First-principles data

crystal  system  functional  remark  result
α-cristobalite SiO<sub>2</sub>(101) with 4.9 single Si-OH groups per nm²  reaction O-Co(C5H5)* + H2O2 → O-Co(OOH)* + CpH (co-reactant's ligand exchange; following O-H* + CoCp2 → O-Co(C5H5)* + CpH; the grafted Co is bonded to one O and one OH of the surface), 1.63 nm² supercell  r²SCAN+rVV10  not checked against measurements; the reference surface isn't in its lowest form; the reference surface relaxed to a lower form; the surface rearranged as it relaxed  reactant adsorption energy (negative if bound) -1.00 eV; energy of reaction between isolated reactants and isolated products 0.34 eV; reaction energy excluding product desorption (separated reactants to adsorbed products) -0.74 eV; E<sub>des</sub> (product) 1.08 eV
H-terminated (110) face of diamond  reaction SiH3(g) + H* → SiH4(g) (abstraction by a radical) at a surface C atom, 1.07 nm² supercell  RPBE//r²SCAN+rVV10  not checked against measurements  reactant adsorption energy (negative if bound) 0.11 eV; energy of reaction between isolated reactants and isolated products 0.12 eV; reaction energy excluding product desorption (separated reactants to adsorbed products) 0.25 eV; E<sub>des</sub> (product) -0.13 eV
(0001) surface of GaN, hydrogen-terminated away from the reaction site  reaction N2H4(g) + CH3* → N2H3* + CH4(g) (exchange with a surface group; the molecule's H atom bonds to the surface group's C atom, and the rest of the molecule stays on the surface) at a surface Ga atom, H on 3 of every 4 surface atoms, including a neighbouring Ga, 1.05 nm² slab cell  ωB97M-V//r²SCAN+rVV10  not checked against measurements  reactant adsorption energy (negative if bound) -2.32 eV; energy of reaction between isolated reactants and isolated products -1.49 eV; reaction energy excluding product desorption (separated reactants to adsorbed products) -1.89 eV; E<sub>des</sub> (product) 0.40 eV
Si(111), with one OH on each top Si atom  etch step (*Si)3Si(OH) + HCl(g) → (*Si)3SiCl + H2O(g) (HCl replacing OH), 1.15 nm² cell  RPBE//r²SCAN+rVV10  not checked against measurements; a proton is already shared or passed in the adsorbed state  E<sub>ads</sub> of the reactant (negative if bound) -0.02 eV
amorphous GaF<sub>3</sub> model  ligand transfer F* + SiHCl(CH3)2 → Cl* + SiHF(CH3)2, which hands Cl to a top Ga atom (originally bonded to 5 F), 1.39 nm² supercell  ωB97M-V//r²SCAN+rVV10  not checked against measurements; one site of one small amorphous model  reactant adsorption energy before reaction (negative means binding) -0.60 eV; E<sub>rxn</sub>, isolated reactants to isolated products -0.78 eV; E(adsorbed products) − E(separated reactants) -1.33 eV; reaction energy of the product desorption step 0.55 eV
Si0.5Ge0.5(100)-(2×1), with one Cl on each dimer atom  etch step (*Ge)GeCl3 + HCl(g) → *GeH + GeCl4(g) (HCl breaking the last Ge-Ge back bond; once the site has reacted with 2 Cl2), at the Ge that starts bonded to Cl at 2.17, Cl at 2.17, Cl at 2.18 and Ge at 2.57 Å, whose 2.57 Å bond breaks, 1.22 nm² cell  rev-vdW-DF2//r²SCAN+rVV10  not checked against measurements; includes the strain of a crowded layer; one random arrangement of the alloy  E<sub>ads</sub> of the reactant (negative if bound) -0.20 eV
bare wurtzite ZnO(10-10)  reaction AlMe2(OiPr) → AlMe(OiPr)* + Me* (dissociative adsorption), 1.34 nm² cell  RPBE//r²SCAN+rVV10  not checked against measurements  reactant adsorption energy (negative if bound) -1.44 eV; energy of the product relative to the separated reactants -1.97 eV
uncovered GaAs (110) crystal face  etch step CH3F(g) → CH3 (on 1 As) + F (on 1 Ga) (CH3F breaking its C-F bond), cell area 1.35 nm²  RPBE//r²SCAN+rVV10  not checked against measurements  E<sub>ads</sub> of the reactant (negative if bound) 0.06 eV; E(product) − E(separated reactants) -0.87 eV